Q: What does r2SCAN+rVV10 with HSE06 band edges give for the CuAl₂ (110)/AlPO₄ (0001) interface (remark: this method failed a lab check: a barrier's change between two metals on one substrate)?
A: The ΦBn is 2.67 eV and the ΦBp is 5.17 eV.

Q: What does r2SCAN+rVV10 with HSE06 band edges give for Fd-3m TiW(100) [bcc (100)] on I4/mmm Sr2ZnN2(001) (remark: this method failed a lab check: a barrier's change between two metals on one substrate)?
A: The ΦBn is 0.31 eV and the ΦBp is 1.31 eV.

Task: estimate the r2SCAN with hybrid band edges result for amorphous Mg2Nb2O7 on 4H-SiC (remark: a learned potential made the glass; this method failed a lab check: barrier for electrons).
Answer: conduction band offset of Mg₂Nb₂O₇ with respect to 4H-SiC -0.038 eV

Q: What does r2SCAN with HSE06 band edges give for the NiGe/Ga₂AsSb (001) interface (remark: this method failed a lab check: a barrier's change between two contacts on one III–V crystal; this method failed a lab check: a barrier's change between two nitrides or other such compounds on Si or Ge)?
A: The ΦBn is 0.14 eV and the ΦBp is 0.27 eV.

Task: estimate the r2SCAN+rVV10 with HSE06 band edges result for the Fe (110)/KPrS₂ (101̄4) interface (remark: this method failed a lab check: a barrier's change between two metals on one substrate; 4f levels left out).
Answer: ΦBn 0.48 eV and ΦBp 2.60 eV

Q: What does r2SCAN+rVV10 with HSE06 band edges give for the Mo (110)/SrSb₂O₆ (101̄1) interface (remark: this method failed a lab check: a barrier's change between two metals on one substrate)?
A: The ΦBn is 0.48 eV and the ΦBp is 4.37 eV.

Task: estimate the r2SCAN with HSE06 band edges result for the Ta₃B₄/InAs (100) interface (remark: this method failed its lab check).
Answer: ΦBn -0.36 eV and ΦBp 0.61 eV

Task: estimate the r2SCAN with HSE06 band edges result for the CoPt/CdS (0001) interface (remark: this method failed its lab check).
Answer: ΦBn 0.54 eV and ΦBp 1.62 eV